CaGaAl (space group Pnma)
functional: LDA
reflectance at a wavelength of 58.4 nm from time-dependent density functional theory: 0.20 %
reflectance at a wavelength of 30.4 nm from time-dependent density functional theory: 0.65 %
TD-DFT optical penetration depth δp at λ = 58.4 nm: 81.3 nm
TD-DFT optical penetration depth δp at λ = 30.4 nm: 28.6 nm

Tc₂Ir₃Pt (space group Amm2)
functional: r²SCAN
reflectance at a wavelength of 58.4 nm from time-dependent density functional theory: 34.7 %
reflectance at a wavelength of 30.4 nm from time-dependent density functional theory: 1.36 %
TD-DFT optical penetration depth δp at λ = 58.4 nm: 3.5 nm
TD-DFT optical penetration depth δp at λ = 30.4 nm: 13.6 nm

Os₂AlSi (space group P4/mmm)
functional: LDA
reflectance at a wavelength of 58.4 nm from time-dependent density functional theory: 35.0 %
reflectance at a wavelength of 30.4 nm from time-dependent density functional theory: 0.98 %
TD-DFT optical penetration depth δp at λ = 58.4 nm: 7.1 nm
TD-DFT optical penetration depth δp at λ = 30.4 nm: 29.8 nm

Li₂Mo₃Ir₁₅ (space group Cmmm)
functional: r²SCAN
reflectance at a wavelength of 58.4 nm from time-dependent density functional theory: 31.6 %
reflectance at a wavelength of 30.4 nm from time-dependent density functional theory: 2.38 %
TD-DFT optical penetration depth δp at λ = 58.4 nm: 3.8 nm
TD-DFT optical penetration depth δp at λ = 30.4 nm: 10.8 nm

MgOsB₄ (space group Cmmm)
functional: LDA
reflectance at a wavelength of 58.4 nm from time-dependent density functional theory: 26.7 %
reflectance at a wavelength of 30.4 nm from time-dependent density functional theory: 0.87 %
TD-DFT optical penetration depth δp at λ = 58.4 nm: 9.4 nm
TD-DFT optical penetration depth δp at λ = 30.4 nm: 37.4 nm

LiAlS₂ (space group Pmc2₁)
functional: r²SCAN
reflectance at a wavelength of 58.4 nm from time-dependent density functional theory: 6.5 %
reflectance at a wavelength of 30.4 nm from time-dependent density functional theory: 0.16 %
TD-DFT optical penetration depth δp at λ = 58.4 nm: 26.9 nm
TD-DFT optical penetration depth δp at λ = 30.4 nm: 477.3 nm
ratio of the absorption depth at 30.4 nm to that at 58.4 nm: 17.8

Tc₂Ir₇C (space group P6̄m2)
functional: r²SCAN
reflectance at a wavelength of 58.4 nm from time-dependent density functional theory: 33.0 %
reflectance at a wavelength of 30.4 nm from time-dependent density functional theory: 1.78 %
TD-DFT optical penetration depth δp at λ = 58.4 nm: 3.7 nm
TD-DFT optical penetration depth δp at λ = 30.4 nm: 14.4 nm